formula	space group	system	functional	remark	energy of substitution [eV]
ThCdNAs	R3̄m	S substitutional on N, 1 in every 8 substituted	r2SCAN	-	0.4
RbNbOBr₄	C2	Ba substitutional on Rb, 1 in every 4 substituted	r2SCAN+D3(BJ)	-	-2.1
cubic BaSi₂	-	Eu substitutional on Ba, 1 in every 8 substituted	r2SCAN	-	0.0
Ba3Si2As4	C2/c	Sb substituting for As (next to 2 Si), 1 in 16	PET-OMat-S (machine-learned potential)	-	0.5
CdSnPSb	I2₁2₁2₁	Fe substitutional on Sn, 1 in every 8 substituted	PBEsol	doubtful	1.1
Ca4Ag2ZnGa	R-3m	Li substituting for Ag, 1 in 8	PBEsol	-	0.4
Ta₃Ir	Pm3̄n	Mn substitutional on Ta, 1 in every 24 substituted	mBEEF	doubtful: it includes the strain energy of another functional's geometry	0.8
Pb₄S₂SeTe	P1̄	Bi substitutional on Te, 1 in every 4 substituted	AM05	doubtful: it includes the strain energy of another functional's geometry	1.7
TaZn₃	P6₃/mmc	Nb substitutional on Ta (site 2 of 2), 1 in every 12 substituted	r2SCAN+rVV10	-	-0.4
GeS₂	Fdd2	C substitutional on S (site 1 of 3), 1 in every 24 substituted	HSE06	-	4.8
BaCaS₂	P6₃/mmc	Pb substitutional on Ca, 1 in every 8 substituted	optB88-vdW	doubtful: it includes the strain energy of another functional's geometry	3.5
Rb₂K₄SbBi	P6̄m2	Ba substitutional on Rb (next to 3 Bi and 6 K), 1 in every 6 substituted	r2SCAN	-	-0.5
NiAs-type AlAs	P63/mmc	Si substituting for As, 1 in 36	PBEsol	-	1.3
Cd5Se2Te3	Cm	P substituting for Se, 1 in 6	SevenNet-l3i5 (machine-learned potential)	-	1.3
stannite Cu₂ZnSiTe₄	I4̄2m	vanadium substitutional on Si, 1 in every 4 substituted	PBEsol	doubtful	0.4
ilmenite-type ZnGeO₃	-	P substitutional on Ge, 1 in every 8 substituted	HSE06	doubtful: it includes the strain energy of another functional's geometry	1.6
MoAl₅	C2/c	Sb substitutional on Mo, 1 in every 6 substituted	PET-OMat-S (machine-learned potential)	-	4.1
Mo₂SeTe₃	P2/m	P substitutional on Se, 1 in every 4 substituted	LDA	doubtful: it includes the strain energy of another functional's geometry	1.0
Ti₂Ni₃CuAl₂	P3m1	Ag substitutional on Ni (next to 3 Al, 1 Cu, 3 Ni and 4 Ti), 1 in every 12 substituted	GAM	doubtful: it includes the strain energy of another functional's geometry	1.8
EuIrAl₄Si₂	P4/mmm	La substitutional on Eu, 1 in every 4 substituted	r2SCAN	-	-0.4
BaAs₂	Pc	Pb substitutional on As (site 4 of 6), 1 in every 24 substituted	SevenNet-l3i5 (machine-learned potential)	-	0.7
Ga2S2Te	I41md	Pd substituting for Ga, 1 in 12	PBEsol	doubtful	2.6
Ba₂TiRuO₆	Cmmm	La substitutional on Ba, 1 in every 6 substituted	r2SCAN	-	-2.1
ScVO₄	C2/c	Ge substitutional on vanadium, 1 in every 4 substituted	mBEEF	doubtful: it includes the strain energy of another functional's geometry	4.4
In₃Se₄	R3̄m	Co substitutional on In (3-fold site), 1 in every 12 substituted	BEEF-vdW	doubtful	1.3
Ti₅Si₃	P6₃/mcm	Rh substitutional on Ti (8-fold site), 1 in every 20 substituted	r2SCAN+SOC	-	0.1
SrIrSi	P213	Ge substituting for Si, 1 in 8	optPBE-vdW	doubtful: it includes the strain energy of another functional's geometry	0.3
Cu2HgGeSe2Te2	C2	Tl substituting for Hg, 1 in 4	PBEsol	-	0.4
Ba4Ta2O9	P63/m	Ru substituting for Ta, 1 in 4	r2SCAN	-	7.3
L12-ordered CrPt₃	-	Hf substitutional on Cr, 1 in every 8 substituted	r2SCAN	-	-3.3
SrSiO₃	Pm3̄m	Se substitutional on O, 1 in every 24 substituted	PBEsol	-	7.3
Pt₂AgS₄	I4₁/amd	Te substitutional on S, 1 in every 16 substituted	PBEsol	-	0.4